crystal & symmetry & case & method & remark & specific surface energy [J m⁻²] \\
\hline
SrCaHgAs2 & Cmc21 & (100) surface, 8.7 Å film & PBEsol+D3 & doubtful: it includes the strain energy of another functional's geometry & 1.21 \\
RbNbS₃ & Cmc2₁, #36 & (010) surface, thickness t = 6.1 Å & DFT (PBEsol) & - & 0.13 \\
LaYCu₂O₄ & P-3m1, #164 & (11-20) surface, thickness t = 9.2 Å & DFT (r2SCAN) & - & 0.87 \\
NbRh & Pmma, #51 & (100) surface, thickness t = 6.8 Å & DFT-LDA & doubtful: it includes the strain energy of another functional's geometry & 2.60 \\
Ta₂Co₃Au₂ & R-3m, #166 & (0001) surface, thickness t = 6.6 Å & DFT (r2SCAN) & doubtful: the reference from which the result counts may be unsound & 1.13 \\
Sc₆Ir₅Pt & Cmmm, #65 & (010) surface, thickness t = 19.9 Å & hybrid DFT (HSE06) & doubtful: it includes the strain energy of another functional's geometry & 2.22 \\
KZrTe₂ & R3m, #160 & (11-20) surface, thickness t = 6.1 Å & MACE-MPA-0 (machine-learned potential) & - & 0.32 \\
vacancy-ordered double perovskite Rb₂HfCl₆ & Fm-3m, #225 & (111) surface, thickness t = 17.5 Å & r2SCAN+rVV10 & - & 0.16 \\
CaLaInGa & F-43m, #216 & (110) surface, thickness t = 5.3 Å & hybrid DFT (HSE06) & doubtful: it includes the strain energy of another functional's geometry & 0.75 \\
ordered Mg₀.₂₅Cd₀.₂₅Hg₀.₅Te & R3m, #160 & (11-20) surface, thickness t = 6.9 Å & WC & doubtful: it includes the strain energy of another functional's geometry & 0.33 \\
MgZnO2 & Pmc21 & (010) surface, 11.2 Å film & DFT (r2SCAN) & - & 1.44 \\
ScHf₂Si₂ & P4/mbm, #127 & (100) surface, thickness t = 7.0 Å & r2SCAN+SOC & doubtful: it includes the strain energy of another functional's geometry & 2.15 \\
PbVO₃Cl & Pnma, #62 & (001) surface, thickness t = 7.1 Å & hybrid DFT (HSE06) & - & 0.19 \\
VOF & P41212 & (001) surface, 4.6 Å film & MACE-MPA-0 (machine-learned potential) & - & 1.55 \\
YFe₄Ge₂ & P4₂/mnm, #136 & (100) surface, thickness t = 10.7 Å & PET-OMat-S (machine-learned potential) & - & 1.66 \\
TiFeSi & Pnma, #62 & (010) surface, thickness t = 5.8 Å & hybrid DFT (HSE06) & doubtful: it includes the strain energy of another functional's geometry & 3.14 \\